When Si on Ge's site next to a vacancy of Ge in rutile GeO2 (P42/mnm) (charge -3, spin 1/2, about C1 symmetry, nucleus: Ge with 6 O at 1.85 to 1.96 Å, 3.66 Å from the atom with the most spin) is calculated with PBEsol on HSE06 geometries, the germanium-73 quadrupole coupling constant (QCC) is -22.4 MHz and the N↑ − N↓ in the atom's Voronoi cell is -0.001 electrons.